r2SCAN meta-GGA gives the Sc-Ni-Os compound Sc3Ni2Os4 (No. 141) a shear modulus of 68 GPa and a Young's modulus of 185 GPa.

r2SCAN+rVV10 predicts that Zn3GeP2Se2 (No. 122) has a shear modulus of 40 GPa and a Young's modulus of 103 GPa.

r2SCAN+U gives NiGe(BO3)2 (R-3) a shear modulus of 112 GPa and a Young's modulus of 281 GPa.

r2SCAN meta-GGA gives hafnium niobium carbide (HfNbC2) (No. 166) a shear modulus of 208 GPa and a Young's modulus of 500 GPa.